{"formula": "hydroxylated α-Al2O3(0001), with 15.3 bridging OH per nm²", "case": "band of the O-H stretch of hydrogen-bonded OH bonded to two Al (one mode per cell) at the reacting site after the step O-H* + SiMe2(NMe2)2 → O-SiMe2(NMe2)* + HNMe2, 1.4 nm² cell", "xc": "DFT-PBEsol", "remark": "such values missed their lab check in r2SCAN+rVV10; the product may have lower forms", "harmonic wavenumber [cm-1]": 2932}
{"formula": "ruthenium monosilicide", "sg": "Pm-3m", "case": "freestanding 0.82 nm thick membrane with (110) surface orientation, made, thickness of 4 atomic planes", "xc": "DFT-r2SCAN", "remark": "this method missed its lab check on elements' work functions", "work function [eV]": 4.93}
{"formula": "Ti2AlC (titanium aluminum carbide)", "sg": "P63/mmc", "case": "Si diffusion by exchange with a vacancy, replacing aluminum, with an aluminum-site vacancy as its partner", "xc": "DFT-r2SCAN", "remark": "not checked against measurements; activation energies built on it missed their lab check", "migration barrier (within the (001) plane) [eV]": 0.93, "top of the highest hop in which the guest moves (above the lowest guest-vacancy pair) [eV]": 0.70}
{"formula": "Sn replacing Ga near the interface of an amorphous HfO2 layer on amorphous InGa3Zn2O8", "case": "d_int = 6.3 Å (in a-InGa3Zn2O8, from interface #1)", "xc": "DFT-r2SCAN", "remark": "one site in one model; shallow levels aren't counted", "stable charge across the gap of amorphous InGa3Zn2O8 [e]": 1}
{"formula": "entrance-channel complex of the gas-phase BBr3 + SiH3N(CH3)2 → BBr2N(CH3)2 + SiH3Br exchange reaction", "case": "singlet spin state", "xc": "ωB97X-D3(BJ)", "Si-Br distance (bond that the reaction forms) [Å]": 3.18, "Si-Br Mayer bond order (bond that the reaction forms)": 0.09}
{"formula": "free-standing Hf0.5Zr0.5O2 slab (parent phase: polar orthorhombic Pca21, orientation: (100), cation layers: 3)", "case": "polar axis: c, ordering: alternate Hf and Zr planes, adsorbates: none, face labels: by as-cut polarization", "xc": "LDA on r²SCAN+rVV10 geometries", "remark": "not checked against measurements; the film left that phase as it relaxed, and what it became depends on the search", "excess energy per surface area (mean of both faces, relative to the crystal) [J/m²]": 1.714, "energy relative to the bulk monoclinic (P21/c) phase [meV per cation]": 952.5, "vacuum level at the polarization's positive face minus that at its negative face [eV]": 0.00}
{"formula": "a 6-atom Ni cluster on bare monoclinic HfO2(-111)", "case": "lowest form found, unreacted with the surface", "xc": "DFT-PBEsol", "remark": "the same calculation in r2SCAN+rVV10 missed its lab check", "energy per atom relative to the bulk metal [eV]": 1.53, "binding energy per atom against free atoms (positive if bound) [eV]": 3.93, "energy to split into adsorbed clusters of 4 and 2 atoms [eV]": 2.07, "energy to split into adsorbed clusters of 3 and 3 atoms [eV]": 2.47}
{"formula": "fluorosilicate glass (SiOF) with 7% F (modelled as Si36F8O68)", "case": "reaction Si-F + H2 → Si-H + HF of one molecule with one Si-F bond, at one 1.58 Å bond picked for a low product, with the attacked Si bonded to 1 F and 3 O, and the leaving F to 1 Si", "xc": "r²SCAN on r²SCAN+rVV10 geometries", "remark": "barely checked against measurements; the glass is a bond-switching model; probably about 0.2 eV too low, to judge by coupled cluster on molecules", "transition-state energy (relative to the free gas and the empty glass) [eV]": 2.90, "activation barrier (from the molecule's lowest state beside the bond) [eV]": 2.74}